Computed values

Ir₃Co (I4/mmm) (uniaxial [001] strain of +1%) was studied in DFT (r2SCAN) (remark: doubtful), where its V/N equals 13.6 Å3/atom.